Calculated properties

ZrRh2SnSb2 (P-4m2) by r2SCAN+rVV10 -> shear modulus 41 GPa, Young's modulus 112 GPa
Zr3Si2AsS3 (Pmmn), (001) surface, slab: large by RPBE -> adsorption energy of CO by RPBE -0.09 eV
Cr3Sn4Sb3O20 (Cmm2), elements: metals by r2SCAN -> energy of the cheapest swap of two unlike atoms 0.07 eV
MgRuRhIrGeSi (Pnma), (001) surface by r2SCAN (remark: on (001), O next to Mg, H to Ir) -> barrier to splitting adsorbed H2O in r2SCAN 0.67 eV, transition-state energy for splitting H2O in r2SCAN -0.11 eV
BaAu2Sn (P63/mmc, #194) by r2SCAN -> magnetic moment 0.00 μB per atom
Li3Ta8Ir8Ga3Sn5(11-20) surface (R3m, #160) by r2SCAN -> surface energy 2.30 J/m²
Se4O7 (P21, #4) by r2SCAN -> volume 16.1 Å³ per atom
PbBe2Si2O7 (Pmn21) by r2SCAN -> bulk modulus 79 GPa